With vdW-DF2, we obtain for ScCu₅Sn₂ (space group P4/mmm, #123) a D(E) averaged from about 0.4 eV below to about 0.4 eV above EF of 0.332 states/eV per atom. Calculations on a neutral Ir-on-Si antisite (next to 1 Ir, 7 Ru and 6 Si) in Ru7IrSi8 (space group Fmmm) (32-atom cell) with HSEsol (remark: doubtful) yield a D(E) averaged from about 0.4 eV below to about 0.4 eV above EF of 0.232 states/eV per atom. Calculations on Ni₆GaAl₅ (space group Cmmm, #65) with DFT-LDA yield a D(E) averaged from about 0.4 eV below to about 0.4 eV above EF of 0.446 states/eV per atom. With HSE06 hybrid DFT, we obtain for a neutral Mg vacancy in MgAu6 (space group P4/mmm) (28-atom cell) a D(E) averaged from about 0.4 eV below to about 0.4 eV above EF of 0.227 states/eV per atom. Calculations on V_Ta[0] (site 2 of 3) in TiTa₅W₆ (space group C2/m, #12) (24-atom cell) with r2SCAN meta-GGA yield a D(E) averaged from about 0.4 eV below to about 0.4 eV above EF of 0.925 states/eV per atom. Calculations on Ag_Ir in Ir₄Cu (space group I4/m, #87) (6.25% Ag) with r2SCAN meta-GGA yield a D(E) averaged from about 0.4 eV below to about 0.4 eV above EF of 0.862 states/eV per atom. With SG4, we obtain for Ba₂Ag₄Sn₃Bi (space group P4̄m2, #115) a D(E) averaged from about 0.4 eV below to about 0.4 eV above EF of 0.466 states/eV per atom. Calculations on Pd substituting for Ni (site 1 of 2) in Ni3Al2 (space group Fdd2) (1 in 18) with DFT-LDA yield a D(E) averaged from about 0.4 eV below to about 0.4 eV above EF of 0.605 states/eV per atom. With r2SCAN meta-GGA, we obtain for AgCu₂ (space group Cm, #8) a D(E) averaged from about 0.4 eV below to about 0.4 eV above EF of 0.284 states/eV per atom. Calculations on Zr_Al[0] in Zr₂TiAl₃ (space group P6₃/mmc, #194) (36-atom cell) with r2SCAN+SOC (remark: doubtful: the average over energy may be far from the value at the Fermi level itself, and can even change the other way) yield a D(E) averaged from about 0.4 eV below to about 0.4 eV above EF of 0.854 states/eV per atom. With SCAN+rVV10, we obtain for Fe_Al (site 2 of 2) in D022 NbAl₃ (space group I4/mmm, #139) (1 in 27) a D(E) averaged from about 0.4 eV below to about 0.4 eV above EF of 0.234 states/eV per atom, a spin polarisation of the electronic states near the Fermi level of -14.65 %, a net magnetic moment of the simulation cell (spin only) of 4.482 μB and a largest on-site spin moment of 2.986 μB. Calculations on V_Ru[0] (next to 3 Al, 4 Nb and 1 Ti) in TiNb₂Ru₄Al (space group R3̄m, #166) (32-atom cell) with r2SCAN+SOC yield a D(E) averaged from about 0.4 eV below to about 0.4 eV above EF of 0.342 states/eV per atom.